CoAuSn4 (P4/mmm) by DFT (r2SCAN) => cell volume per atom 22 Å³/atom
ZrPdHg2 (P4/mmm) by mBEEF => cell volume per atom 20 Å³/atom